Simulation summary

Crystal; Symmetry; Case; Method; Remark; Result
zirconium diffusion along the CSL heterointerface of Cu(111) and Al-terminated α-phase Al2O3(0001); -; coincidence-site match of 13:4 surface cells, θ = 13.9°, Al2O3 strain -4.2%, -4.2%; PBEsol; "the same calculation in r2SCAN missed its lab check; an idealized interface; metastable, as the host can rebuild around the defect; the cell's two interfaces act on each other across the thin layer"; "Q along [-101] (formation + migration) 2.89 eV; Q along [1-21] (formation + migration) 2.89 eV; activation energy difference relative to bulk diffusion, along the easiest direction 1.22 eV; Qgb,min − Q_bulk + E_seg -1.68 eV"
otherwise Cl-covered Ge(001)-2×1; -; reaction SiH3Cl(g) → SiH2Cl* + H* (dissociative adsorption) at the two atoms of one dimer (bare Ge and bare Ge), 2.56 nm² cell; transition-state theory on RPBE//r2SCAN+rVV10; r2SCAN+rVV10 missed its lab check on barriers; "log₁₀ of the rate of crossing the barrier from the gas, per free site, in s⁻¹, at p = 1 Torr and T = 300 °C -4.7; log₁₀ of the rate of crossing the barrier from the gas, per free site, in s⁻¹, at p = 1 Torr and T = 400 °C -3.8; log₁₀ of the rate of crossing the barrier from the gas, per free site, in s⁻¹, at p = 1 Torr and T = 500 °C -3.0"
bixbyite indium sesquioxide; -; As on the O site, μ_tot(q = +4) = 1 μB, μ_tot(q = +3) = 0 μB; HISS; "it has rearranged away from the named sites; one charge is never the lowest (negative U); such values missed their lab check"; "vertical photoluminescence energy for electron capture at charge +4 0.52 eV; Franck-Condon photoionization energy for electron release from charge +3 2.69 eV"
gas-phase dissociative ionization e⁻ + P(OH)(OiPr)2 → P(OiPr)2 + OH⁺ + 2 e⁻; -; -; ωB97M-V//ωB97X-D3(BJ); not checked against measurements; thermochemical onset at 0 K 17.46 eV
clean Cu(100); -; reacted HCl (split into Cl (on Cu) and H (on Cu)), θ = 0.99 nm⁻²; r2SCAN on r2SCAN+rVV10 geometries; other products may be lower; work function after adsorption 4.67 eV
silylation reaction SiH2Cl2 + Ir(acac)(cod) → Hacac + Ir(SiHCl2)(cod) in the gas phase; -; Hacac: acetylacetone (enol), acac: acetylacetonate, cod: 1,5-cyclooctadiene; ωB97X-D3(BJ); -; "S(TS) − ΣS(isolated starting reactants) at 298 K and 1 bar for step 1 of 2 on the singlet path -188.0 J/(mol K); ZPE(TS) − ΣZPE(separated reactants) for step 1 of 2 on the singlet path 4.5 kJ/mol"
bare TiN(100); -; "C atom (in C4H10N; bonded to 3 H and C; one of 3 alike) of the adsorbed product of the step SiH2(NHtBu)2 → SiH2(NHtBu)* + NHtBu*, coverage 0.86 per nm²"; PBEsol ΔSCF on r2SCAN+rVV10 geometries; "its lab check passed, but had no case like this; the program warned about the relaxation's electronic state; the product may have lower forms; the hole is probably overscreened in this small cell"; EB(C 1s) (EF = 0, calibrated to one experimental line) 285.80 eV
InGaZnO4 (indium gallium zinc oxide); #10; Li on the Zn site complexed with Sn on the Ga site, Ga and Zn ordered in rows, charge +1, spin 1/2, about C1 symmetry, nucleus: Zn with 4 O at 1.92 to 1.97 Å, 2.57 Å from the atom with the most spin; r2SCAN on HSE06 geometries; the isotropic part lacks core polarization; "isotropic part of the zinc-67 hyperfine coupling -16.3 MHz; b(⁶⁷Zn) (hyperfine convention A∥ = a + 2b) 2.87 MHz"
baddeleyite-type hafnium dioxide; -; In on the Hf site complexed with H at an interstitial site, most stable geometry for each charge state; HSE06; not checked against measurements; "ΔEf (q = 0) at a hydrostatic volume change ΔV/V0 = -1.5% 74 meV; ΔEf (q = 0) at a hydrostatic volume change ΔV/V0 = +1.5% -83 meV; formation enthalpy change of the defect in charge state 0 with -2% equibiaxial strain in the (001) plane 169 meV; formation enthalpy change of the defect in charge state 0 with +2% equibiaxial strain in the (001) plane -166 meV; formation energy relative to the unstrained crystal at -1% strain under [100] uniaxial stress, defect charge 0 32 meV; formation energy relative to the unstrained crystal at +1% strain under [100] uniaxial stress, defect charge 0 -37 meV"
amorphous indium gallium zinc oxide with an atomic ratio of In:Ga:Zn = 3:2:1; -; "O atom (bonded to 3 In and 1 Zn; 2.48 Å from the defect) at an O vacancy (charge +2; the missing O was bonded to 1 In, 1 Ga and 2 Zn; nearest metals Ga at 2.3 Å, Zn at 2.3 Å, Zn at 2.5 Å, In at 2.6 Å and Zn at 3.1 Å)"; r2SCAN; "not checked against measurements; a learned potential made the glass; without the cell's charged background, about 0.2 eV higher per unit of positive charge; with the core hole its sign may differ"; "O 1s binding energy shift in the initial-state approximation, relative to the O mean in the pristine film 0.20 eV; initial-state contribution to the O 1s binding energy shift, referenced to the same atom with no defect present 0.48 eV"
the reaction Si3H8* → SiH3SiHSiH3* + H* on Si-terminated MnP-type RhSi(011) (axes b < a < c) precovered with 8.8 Cl per nm²; -; 1.58 nm² cell; harmonic transition-state theory on RPBE//rev-vdW-DF2; "an adsorbed state may be short-lived; the barrier may be far too high, as the path may not begin at the reactant's lowest pose; the layer rearranges into a higher form than its reference, and a lower one may exist; the barrier may be too low, as DFT didn't follow the whole path"; 300 °C reverse rate constant per site at unit coverages, log10(k/s⁻¹) -3.7
β-ZrF4(100) with one added ZrF4 unit; -; reaction Zr(acnac)* + 3 F* → ZrF3(acnac)(g) (acnac = 4-iminopent-2-en-2-olate) at the added Zr atom (originally bonded to 6 F), 1.54 nm² cell; ωB97M-V//r2SCAN+rVV10; not checked against measurements; desorption energy (E_des) of the etch product 2.66 eV
Al2O3 (amorphous, 7.2 surface F per nm²); -; "C atom (bonded to 3 H and Si; C-Si 1.85 Å) of intact adsorbed SiMe2(NMe2)2, θ = 0.90 nm⁻²"; r2SCAN ΔSCF on r2SCAN+rVV10 geometries; "its lab check passed, but had no case like this; one small patch, and a learned potential made the glass; the surface is metastable, as it has a lower form"; C 1s BE (vs. E_vac of the adsorbate-free surface, one-point calibration to experiment) 291.20 eV
amorphous indium gallium zinc oxide with an atomic ratio of In:Ga:Zn = 3:1:1; -; "Zn atom (bonded to 4 O; to 3 O without the defect; 3.68 Å from the defect) at an O vacancy holding two H (charge 0; as two H on metals; the missing O was bonded to 3 In and 1 Zn; nearest metals In at 2.1 Å, In at 2.1 Å, Zn at 2.3 Å, In at 2.5 Å and Zn at 2.9 Å)"; LAK on r2SCAN geometries; "such values missed their lab check; a learned potential made the glass"; nuclear quadrupole coupling constant C_Q of ⁶⁷Zn 39.4 MHz
W; Im-3m; ordered alloy with Li on 1 of 16 W sites, neutral W15Li cell of symmetry Pm-3m, in tension along [100], other stresses relaxed; r2SCAN; -; "lateral strain normal to both the tensile axis and [010] at 15% elongation -4.5 %; lateral strain normal to both the tensile axis and [010] at 17.5% elongation -5.5 %"
Si-N bond breaking by H2O, with assistance from H3PO4, in the water-solvated SiF3-N(CH3)SiH3 cluster model of SiCN; -; 3 extra explicit H2O, [etchant] = 1 M, associative pathway; r2SCAN-D4/SMD//B3LYP-D4; this method missed its lab check; "ΔG of the reactant complex vs. separated reactants (25 °C) 21.9 kJ/mol; Gibbs free energy of the first transition state (Si-O bond formation) relative to the separated reactants at 25 °C 30.6 kJ/mol; ΔG for forming the first intermediate, an adduct, from the separate reactants at 25 °C 10.6 kJ/mol; free energy of the second transition state (2 hydrogen transfers) with respect to the isolated reactants at 25 °C 23.1 kJ/mol; G(INT2, adduct) − G(separated reactants) at 25 °C -22.2 kJ/mol; free energy of the Si–O bond-forming transition state TS3 relative to the isolated reactants at 25 °C -1.3 kJ/mol"
amorphous indium gallium zinc oxide with an atomic ratio of In:Ga:Zn = 1:4:1; -; O atom (bonded to 2 Ga and 1 Zn at 1.84 to 1.97 Å), defect-free, melt-quenched sample 8; r2SCAN with semicore states; "such values missed their lab check; a learned potential made the glass; the sign means little, as η is near 1"; ¹⁷O quadrupole coupling C_Q (eQV_zz/h) -4.80 MHz
reaction Cu(P(CH3)3)(acac)* → Cu(acac)* + P(CH3)3* on Al-terminated θ-CuAl2(001) precovered with 1.6 acac per nm²; -; 1.83 nm² cell, acac: acetylacetonate; harmonic transition-state theory on RPBE//rev-vdW-DF2; "the surface itself rearranges; an adsorbed state may be short-lived; it may split as it lands; the saddle has no imaginary mode on a rigid slab; may be too fast, as any rise to the separated fragments isn't counted"; "log10 of the forward rate constant in s⁻¹ at 200 °C 2.3; log10 of the forward rate constant in s⁻¹ at 300 °C 4.1; log10 of the forward rate constant in s⁻¹ at 400 °C 5.3"
amorphous indium gallium zinc oxide with an atomic ratio of In:Ga:Zn = 4:1:1; -; O atom (bonded to 2 In, 1 Ga and 1 Zn at 1.83 to 2.62 Å), defect-free, melt-quenched sample 7; LAK on r2SCAN geometries; "such values missed their lab check; a learned potential made the glass; the sign means little, as η is near 1"; ¹⁷O quadrupole coupling C_Q (eQV_zz/h) -3.78 MHz
CoSi2 (cobalt disilicide); #225; F at an interstitial site, p(HF) = p(H2) = 1 bar, assuming no compound formation; r2SCAN; not checked against measurements; "log₁₀ solubility of F (F/host atomic ratio) at 100 °C -31.0; log₁₀ solubility of F (F/host atomic ratio) at 400 °C -18.6; log₁₀ solubility of F (F/host atomic ratio) at 800 °C -12.7"
the product complex of the gas-phase reaction Mo((CH3)3CN)2(N(CH3)2)2 + SiH3OH → Mo((CH3)3CN)2(N(CH3)2)(OSiH3) + HN(CH3)2; -; "singlet; second reactant: a molecular model of a lone silanol, in its smallest model; surface modeled: silica"; r2SCAN-D4//ωB97X-D3(BJ); not checked against measurements; enthalpy at 298 K with respect to the infinitely separated reactants -81.8 kJ/mol
amorphous indium-zinc oxide (1:2 In:Zn); -; "O atom (neighbours Zn at 1.93 Å (which has 4 O), Zn at 2.01 Å (5 O), Zn at 2.10 Å (4 O), In at 2.14 Å (5 O); 2.03 Å from the defect) at an O vacancy (charge +2; the missing O was bonded to 2 In and 2 Zn; nearest metals In at 2.4 Å, In at 2.4 Å, Zn at 2.5 Å, Zn at 2.5 Å and Zn at 2.8 Å)"; LAK ΔSCF on r2SCAN geometries; "not checked against measurements; a learned potential made the glass; includes a lasting rearrangement of the glass; without the cell's charged background, about 0.2 eV higher per unit of positive charge"; EB(O 1s) − ⟨EB(O 1s, defect-free film)⟩ 0.61 eV
beta-Si3N4; P63/m; Al on Si's site next to C on Si's site, net spin 2 μB at charge +1 and 1 μB at charge 0; r2SCAN; "the same atoms are lower as another defect; one charge would lose its carrier to a band; this method missed its lab check"; "transition level ε(+/0) measured from the VBM -0.31 eV; transition level ε(+/0) measured down from the CBM 5.30 eV"
NiCl2* → NiCl* + Cl* over Ni-terminated δ-Ni2Si(100) (axes b < a < c) in the presence of 9.6 O per nm²; -; surface cell area 1.05 nm²; RPBE//rev-vdW-DF2; "the layer has a lower arrangement that the search missed; the barrier may be too high, as the path starts above the reactants' lowest state; the surface itself rearranges; the layer rearranges into a higher form than its reference, and a lower one may exist; may include a further rebuilding of the surface; the saddle is mainly another motion than the bond's breaking"; "transition-state energy referenced to the vapor-phase reactant -1.33 eV; ETS(covered) − ETS(clean), both relative to the gas phase 1.19 eV"